Calculated properties

| Crystal | Space group | System | Functional | Remark | Result |
|---|---|---|---|---|---|
| Ba2BiTaO6 | R-3 | -3% biaxial strain in the (0001) plane, other dimensions held | DFT (PBE) | doubtful | strain energy 30.68 meV atom⁻¹ |
| GdVO$_{4}$ | #141 | +2% biaxial strain in the (001) plane | SevenNet-0 (machine-learned potential) | - | strain energy 6.519 meV atom⁻¹; half-trace of the in-plane stress tensor (compression negative) 3.499 GPa |
| Zn$_{8}$S$_{7}$Se | #156 | -0.75% biaxial strain in the (0001) plane | Stillinger-Weber (force field) | - | strain energy 0.806 meV atom⁻¹; half-trace of the in-plane stress tensor (compression negative) -0.865 GPa |
| Ti$_{2}$MoFe | #10 | -2% uniaxial strain along [001] | EAM (force field) | doubtful: it relaxed to a cell whose proportions differ from the given one's by over 8% | strain energy 2.689 meV atom⁻¹; applied uniaxial stress (σ > 0 for tension) -2.857 GPa |
| LaSO | #64 | -0.75% biaxial strain in the (001) plane | DFT (PBEsol) | - | strain energy 1.147 meV atom⁻¹; half-trace of the in-plane stress tensor (compression negative) -1.288 GPa |
| TiW | #65 | +3% biaxial strain in the (010) plane, other dimensions held | PET-OMAD-S (machine-learned potential) | - | strain energy 32.47 meV atom⁻¹; half-trace of the in-plane stress tensor (compression negative) 10.43 GPa |
| Li$_{2}$HfO$_{3}$ | #12 | +1% biaxial strain in the (001) plane | DFT-LDA | - | strain energy 2.000 meV atom⁻¹; half-trace of the in-plane stress tensor (compression negative) 3.544 GPa |
| Al$_{5}$As$_{4}$Sb | #119 | -1% biaxial strain in the (001) plane | GFN1-xTB (tight binding) | - | strain energy 1.056 meV atom⁻¹; half-trace of the in-plane stress tensor (compression negative) -0.755 GPa |
| HfTi$_{2}$Ni$_{3}$Sn$_{3}$ | #44 | -0.8% uniaxial strain along [001] | SevenNet-0+D3(BJ) (machine-learned potential) | - | strain energy 0.506 meV atom⁻¹; applied uniaxial stress (σ > 0 for tension) -1.141 GPa |
| Ba$_{2}$ZrTiO$_{6}$ | #225 | -0.5% uniaxial strain along [111] | DFT (PBE) | - | strain energy 0.208 meV atom⁻¹; applied uniaxial stress (σ > 0 for tension) -1.238 GPa |
| BaSrTiZrO$_{6}$ | #216 | -2.4% biaxial strain in the (001) plane | DFT (PBE) | - | strain energy 17.68 meV atom⁻¹; half-trace of the in-plane stress tensor (compression negative) -8.989 GPa |
| CdZn$_{3}$O$_{4}$ | #156 | +3% uniaxial strain along [0001] | PET-OMAD-S+D3(BJ) (machine-learned potential) | - | strain energy 4.962 meV atom⁻¹; applied uniaxial stress (σ > 0 for tension) 4.386 GPa |
| BaSrTi2O6 | Pm | +0.8% biaxial strain in the (100) plane | rigid-ion Morse (force field) | doubtful | strain energy 1.100 meV atom⁻¹; half-trace of the in-plane stress tensor (compression negative) 1.745 GPa |
| ZnLa$_{2}$P$_{2}$Te | #187 | +1.5% biaxial strain in the (0001) plane | DFT (PBE) | - | strain energy 3.136 meV atom⁻¹; half-trace of the in-plane stress tensor (compression negative) 1.032 GPa |
| In$_{2}$B$_{5}$AlN$_{8}$ | #156 | +2% biaxial strain in the (0001) plane, other dimensions held | MACE-MPA-0 (machine-learned potential) | - | strain energy 9.963 meV atom⁻¹; half-trace of the in-plane stress tensor (compression negative) 8.913 GPa |
| Si$_{5}$C$_{3}$Ge$_{2}$ | #44 | +3% biaxial strain in the (001) plane | PET-OMat-S (machine-learned potential) | - | strain energy 15.94 meV atom⁻¹; half-trace of the in-plane stress tensor (compression negative) 5.947 GPa |
| GeSiO4 | I-4 | +2.4% biaxial strain in the (110) plane, other dimensions held | DFT (PBEsol) | - | strain energy 3.288 meV atom⁻¹; half-trace of the in-plane stress tensor (compression negative) 1.765 GPa |
| lonsdaleite (C) | - | +0.8% biaxial strain in the (0001) plane | r2SCAN meta-GGA | - | strain energy 2.833 meV atom⁻¹; half-trace of the in-plane stress tensor (compression negative) 10.34 GPa |
| CoNiGeSi | #6 | +2% uniaxial strain along [001] | MACE-MPA-0 (machine-learned potential) | - | strain energy 1.545 meV atom⁻¹; applied uniaxial stress (σ > 0 for tension) 2.041 GPa |
| Sr$_{3}$HfTiO$_{7}$ | #107 | +2.4% uniaxial strain along [100], other dimensions held | PET-OMAD-S (machine-learned potential) | - | strain energy 6.548 meV atom⁻¹; applied uniaxial stress (σ > 0 for tension) 6.151 GPa |
| Sn5Ge4Si | Cm | +3% uniaxial strain along [010], other dimensions held | PET-OMat-S (machine-learned potential) | - | strain energy 6.793 meV atom⁻¹; applied uniaxial stress (σ > 0 for tension) 2.414 GPa |
| Ta$_{3}$VO$_{10}$ | #6 | -1.5% biaxial strain in the (001) plane | PET-MAD-S 1.6 (machine-learned potential) | - | strain energy 5.284 meV atom⁻¹; half-trace of the in-plane stress tensor (compression negative) -4.631 GPa |
| cuprite (Cu$_{2}$O) | - | +2.4% biaxial strain in the (110) plane | PET-MAD-S 1.6 (machine-learned potential) | - | strain energy 2.231 meV atom⁻¹; half-trace of the in-plane stress tensor (compression negative) 1.241 GPa |
| Ge$_{2}$STe | #6 | +1.6% biaxial strain in the (100) plane, other dimensions held | PET-OMat-S (machine-learned potential) | - | strain energy 2.018 meV atom⁻¹; half-trace of the in-plane stress tensor (compression negative) 0.669 GPa |
| SnGeSi2O8 | Imm2 | +1.5% uniaxial strain along [010], other dimensions held | rigid-ion Morse (force field) | - | strain energy 2.794 meV atom⁻¹; applied uniaxial stress (σ > 0 for tension) 6.107 GPa |
| FeB-type TiSi | Pnma | +3.6% biaxial strain in the (001) plane | DFT (PBEsol) | - | strain energy 34.98 meV atom⁻¹; half-trace of the in-plane stress tensor (compression negative) 10.15 GPa |
| PbSbAsO6 | P-31c | -1.2% biaxial strain in the (0001) plane | r²SCAN+rVV10 | doubtful: it includes the strain energy of another functional's geometry | strain energy 0.065 meV atom⁻¹ |
| monoclinic NaNiO$_{2}$ | - | -1.2% biaxial strain in the (001) plane | SevenNet-l3i5 (machine-learned potential) | - | strain energy 1.856 meV atom⁻¹; half-trace of the in-plane stress tensor (compression negative) -2.453 GPa |
| HfSnO$_{4}$ | #65 | +0.8% biaxial strain in the (001) plane | DFT (PBEsol) | - | strain energy 1.481 meV atom⁻¹; half-trace of the in-plane stress tensor (compression negative) 2.705 GPa |
| SnGeO4 | P21/c | +1.5% biaxial strain in the (100) plane, other dimensions held | DFT (PBE) | doubtful | strain energy 5.311 meV atom⁻¹ |
| hexagonal La2O3 | P-3m1 | -2% biaxial strain in the (0001) plane | DFT (PBEsol) | - | strain energy 10.16 meV atom⁻¹; half-trace of the in-plane stress tensor (compression negative) -5.117 GPa |
| tr3-CaSi$_{2}$ | - | +2.4% biaxial strain in the (0001) plane | PET-OMat-S (machine-learned potential) | - | strain energy 11.94 meV atom⁻¹; half-trace of the in-plane stress tensor (compression negative) 3.337 GPa |